CaPRu in #129 was studied in optB88-vdW, where its computed band gap equals 0.00 eV.